At the DFT (r2SCAN) level, fcc Co shows a shear modulus of 108 GPa and a Young's modulus of 276 GPa. Experiment gives it a Young's modulus of 199.7 GPa (β (fcc), 298 K). Experiment gives Co (P63/mmc) a shear modulus of 76.5 GPa.
At the r2SCAN+rVV10 with HSE06 band edges level, the interface between Ag (111) and La2SiO5 (−101) shows an electron barrier of 2.93 eV.
According to r2SCAN+rVV10, CaCd2Sb2 (0001) on a SnO2 (100) substrate has a work of separation of 0.665 J/m², a shortest distance across of 2.28 Å and an interface dipole of -1.45 eV.
According to r2SCAN+rVV10, Au(111) on BaO(110) (rock salt structure) (remark: this method failed a lab check: a work of adhesion's change between two substrates) has a work of separation of 0.970 J/m², a work of adhesion (at most twice the metal's surface energy) of 0.973 J/m² and a contact angle of 102 degrees.
According to r2SCAN+rVV10, BaAg5 (11-21) on a CaWO4 (001) substrate (remark: this method failed a lab check: work of separation) has a work of separation of 0.607 J/m².
At the r2SCAN+rVV10 level, Ag(111) on W2C(101) (ζ-Fe2N structure) shows a work of separation of 2.58 J/m², a work of adhesion (at most twice the metal's surface energy) of 2.48 J/m², a contact angle of 0 degrees and a spacing of 2.07 Å.
According to r2SCAN+rVV10, c-BN (110) on a V2O5 (001) substrate has a work of separation of 0.486 J/m², a shortest distance across of 1.53 Å and an interface dipole of -0.345 eV.
At the r2SCAN+rVV10 with HSE06 band edges level, HfSe2 (0001)/InSb (110) shows a valence offset (film less substrate) of -0.896 eV and a conduction offset (film less substrate) of 0.0140 eV.